PET-OMat-S (machine-learned potential) predicts that neutral Cr$_\text{Ga}$ in CrRh$_6$Ga (space group P4/mmm) (pure-element reservoirs, 32-atom supercell) has an energy of formation of 0.77 eV.
r²SCAN predicts that W$_3$OsS$_4$ (space group P$\bar{1}$) has a cell length a of 6.357 Å, a b-axis lattice constant of 6.410 Å, a c lattice constant of 6.498 Å, a ρ of 11.21 g/cc, a mean distance to the closest neighbouring atom of 2.363 Å and an average distance d$_{avg}$ from W to the 5 nearest atoms of 2.485 Å.